PET-MAD-S 1.6 (machine-learned potential) run on ordered W0.5Mo0.5S0.5Te1.5 [P3m1], neutral sulfur-on-tungsten antisite defect, 24-atom supercell, elemental reference states (remark: doubtful: it includes the strain energy of another functional's geometry) finished: E_form = 3.44 eV
optB88-vdW run on ordered Hf0.5Zr0.5Se1.25Te0.75 [Pm] finished: DOS near EF (about ±0.4 eV) = 0.226 states/eV per atom
PBEsol run on SrPdPtAs2 [P4/nmm] finished: a-axis length = 4.418 Å, lattice parameter c = 10.01 Å, mass per unit volume = 9.161 g/cc, mean nearest-neighbour (NN) spacing = 2.673 Å, shortest interatomic distance = 2.473 Å
PBEsol run on ordered TaAs0.25P0.75 [C2] finished: avg. distance from As to its 6 NNs = 2.564 Å, avg. distance from P to its 6 NNs = 2.534 Å